Calculated properties

Within Boltzmann equation in the hybrid HSE06, BCoO₃ in R3̄c, #167 (temperature: 300) is found to have an orientationally averaged κph at T = 300 K from the BTE with HSE06 force constants of 71.07 W/(m·K), a phonon thermal conductivity κph in the direction where it is lowest, from the Boltzmann equation with HSE06 at 300 K of 66.18 W/(m·K), a ratio of κL along the most conductive direction to that along the least conductive at 300 K (Boltzmann transport, HSE06) of 1.11, a HSE06-BTE average phonon linewidth normalized by frequency at 300 K of 0.40 % and a coherence fraction κC/κL at 300 K (HSE06, BTE) of 0.00 %.
The (111) facet of B₂Ta₃W₄ in Cmmm, #65 was studied in DFT-r2SCAN, where its E_vac − EF equals 4.77 eV.
Within DFT-r2SCAN, C₂Nb₂V in C2/m, #12 is found to have a lowest principal value of ρe-ph at 300 K from the r2SCAN functional of 21.25 μΩ cm.
lithium metatitanate (Li₂TiO₃) in Immm, #71 was studied in DFT-HSE06, where its ion-clamped dielectric constant equals 4.47, its minimum optical phonon frequency at q = 0 equals -190 cm⁻¹ and its max. Gamma-point phonon frequency (incl. LO/TO splitting) equals 859 cm⁻¹.
CsPt3Ge in Cmcm was studied in a learned potential, on a structure that the potential relaxed and DFT didn't, where its MLIP-relaxed volume (no DFT relaxation) equals 28.83 Å^3/atom, its ΔEf with both energy and relaxation from an ML potential instead of DFT equals -0.048 eV per atom and its MLP-predicted formation energy with respect to competing phases for a structure relaxed by the MLP only, without DFT equals 208 meV per atom.
Cd4SnGe2SiAs8 in P1 was studied in r²SCAN+rVV10, where its average volume per atom equals 25.3 Å^3/atom.
Within DFT-r2SCAN, Au₃Sc in I4/mmm, #139 is found to have a current spin polarisation (positive for majority spin) of 0.00 %, a smallest unscreened plasma frequency for any polarisation direction of 4.56 eV, an intraband plasma frequency maximised over crystal directions of 5.46 eV, a bulk resistivity times mean free path, ρ0λ of 13.2 10⁻¹⁶ Ω m², a product of bulk resistivity and mean free path along the most favourable axis of 12.1 10⁻¹⁶ Ω m² and a worst-axis ρλ product of 16.3 10⁻¹⁶ Ω m².
Within r²SCAN with the gap of HSE06, with independent particles, AuPt₂Sb₂Sc₃Sn in P3m1, #156 is found to have a k (film, λ = 365 nm) of 2.63 and a Re(ñ) of the film at 365 nm of 3.05.
Within DFT-r2SCAN, the (101̄0) facet of Cu₂LiP₃S₃Si₃ in P31m, #157 is found to have a VBM depth below vacuum of 5.23 eV.
calcium metatantalate (CaTa₂O₆) in P3̄1m, #162 was studied in DFT-r2SCAN, where its ion-clamped dielectric constant equals 3.97, its minimum optical phonon frequency at q = 0 equals -30 cm⁻¹ and its max. Gamma-point phonon frequency (incl. LO/TO splitting) equals 759 cm⁻¹.
InKSb₄ in Fdd2, #43 was studied in DFT-r2SCAN, where its formation energy equals -0.24 eV per atom.
B₄RhRu₂Tc in P6̄m2, #187 (spin-orbit: if heavy) was studied in linear response in r²SCAN, where its λep (r2SCAN, with any SOC correction) equals 0.30.
BiK₃Te₃ in P2₁3, #198 was studied in r²SCAN+rVV10, where its ρ_calc equals 4.34 g cm⁻³, its decomposition energy ΔEd (compound minus competing phases) equals -13 meV per atom and its E_coh equals 2.78 eV per atom.
Within Boltzmann equation in PET-OMat, on a structure that the potential relaxed and DFT didn't, Mg₃O₄V in Pm3̄m, #221 (temperature: 300) (remark: without scattering by spins) is found to have a phononic thermal conductivity κph parallel to the crystallographic b axis at 300 K from the BTE with a machine learning potential (MLP) of 26.89 W/(m·K) and a c-axis phonon thermal conductivity κph at T = 300 K (Boltzmann transport equation, MLFF) of 26.89 W/(m·K).
The (100) facet of C₁₈Fe₁₂Th₁₁ in I4̄3m, #217 was studied in DFT-r2SCAN, where its surface energy γ equals 1.51 J/m2.
Gd2S3-type yttrium oxide was studied in DFT-r2SCAN, where its net spin moment equals 0.00 μB per atom.
Within DFT-r2SCAN, B2 AgLi is found to have a net spin moment of 0.00 μB per atom.
Nb₄Zn₂Zr₃ in I4/mmm, #139 was studied in DFT-r2SCAN, where its net spin moment equals 0.00 μB per atom.
Within r²SCAN+rVV10, MgCdSb4 in C2 is found to have a computed VBM–CBM gap of 0.38 eV.
Within DFT-PBEsol, the (001) facet of C₃Tc₂Zr₂ in C2/m, #12 is found to have an E_vac − EF of 4.50 eV.
Within r²SCAN, quasi-harmonic to first order, Fe₂Ni in Cmcm, #63 is found to have a direction-averaged linear expansion coefficient αL(300 K) computed with the r2SCAN functional of 9.7 ×10⁻⁶ K⁻¹, a mean αL (r²SCAN, 300–1000 K) of 10.2 ×10⁻⁶ K⁻¹, an average Grüneisen parameter at 300 K (r2SCAN) of 1.56 and a r2SCAN thermal pressure coefficient at 300 K of 5.19 MPa/K.
Within DFT-r2SCAN, the (0001) facet of H₂Pd₃ in R3̄c, #167 is found to have a surface energy γ of 0.68 J/m2.
Within DFT-HSE06, ZnSb2 in P41212 is found to have a computed VBM–CBM gap of 1.36 eV.
AsGaInLiTe₂ in Imm2, #44 was studied in r²SCAN+rVV10, where its computed VBM–CBM gap equals 0.91 eV.